| crystal | space group | system | theory | remark | three-axis average of the transverse orbital MR at a field-mean free path product of 100 T nm [%] | three-axis average of the transverse orbital MR at a field-mean free path product of 1000 T nm [%] | longitudinal orbital MR (three-axis average, field × mean free path = 100 T nm) [%] | longitudinal orbital MR (three-axis average, field × mean free path = 1000 T nm) [%] |
|---|---|---|---|---|---|---|---|---|
| LaCu4P3 | P4/nmm | after r2SCAN structural relaxation | LAK + Boltzmann transport with a constant mean free path | not checked against measurements | 4.3 | 72 | 1.2 | 12 |
| Zr4CuP | P4/mcc | after r2SCAN structural relaxation | LAK + Boltzmann transport with a constant mean free path | not checked against measurements | 5.2 | 110 | 2.2 | 28 |
| SrAu2Sn2 | P4/nmm | after r2SCAN structural relaxation | LAK + Boltzmann transport with a constant mean free path | not checked against measurements | 3.1 | 64 | 1.3 | 18 |
| LaPdSb | P63/mmc | after r2SCAN structural relaxation | LAK + Boltzmann transport with a constant mean free path | not checked against measurements; without dispersion, so weakly bound layers or chains may lie too far apart | 2.3 | 100 | 0.47 | 7.7 |
| Ca2Ir2Si | C2/c | r²SCAN geometry, b < c < a setting | HSE06 + Boltzmann transport with a constant mean free path | not checked against measurements | 1.6 | 43 | 0.94 | 24 |
| full-Heusler LuNi2Sn | - | after r2SCAN structural relaxation | r²SCAN+SOC + Boltzmann transport with a constant mean free path | not checked against measurements | 1.5 | 38 | 0.78 | 17 |
| Rh2B | Pnma | r²SCAN geometry, b < a < c setting | LAK + Boltzmann transport with a constant mean free path | not checked against measurements | 2.6 | 53 | 1.2 | 18 |
| Ta5Ni4P4 | I4/m | after r2SCAN structural relaxation | LAK + Boltzmann transport with a constant mean free path | not checked against measurements | 2.1 | 54 | 0.95 | 18 |
| Ca2Ni12As7 | P-6 | r2SCAN structure | HSE06 + Boltzmann transport with a constant mean free path | not checked against measurements | 2.4 | 72 | 1.4 | 28 |
| RbAgF3 | I4/mcm | r2SCAN structure | LAK + Boltzmann transport with a constant mean free path | not checked against measurements | 1.3 | 40 | 0.63 | 13 |
| LuOsB2 | Pnma | r²SCAN geometry, b < a < c setting | r²SCAN + Boltzmann transport with a constant mean free path | not checked against measurements | 2.0 | 56 | 1.1 | 18 |
| YZnSn2 | P4/nmm | after r2SCAN structural relaxation | r²SCAN+SOC + Boltzmann transport with a constant mean free path | not checked against measurements | 2.6 | 66 | 1.6 | 35 |
| A15 Mo3Ir | - | after r2SCAN structural relaxation | PBEsol + Boltzmann transport with a constant mean free path | not checked against measurements; the lattice has imaginary phonons at 295 K in one or more functionals | 3.9 | 76 | 1.9 | 20 |
| LaHg3 | P63/mmc | after r2SCAN structural relaxation | PBEsol + Boltzmann transport with a constant mean free path | not checked against measurements | 3.5 | 79 | 1.9 | 28 |
| Ba3Hg10In | Immm | r²SCAN geometry, a < b < c setting | r²SCAN + Boltzmann transport with a constant mean free path | not checked against measurements | 6.0 | 130 | 3.3 | 40 |
| LiRhSn4 | I4/mcm | after r2SCAN structural relaxation | LAK + Boltzmann transport with a constant mean free path | not checked against measurements | 5.1 | 140 | 2.7 | 29 |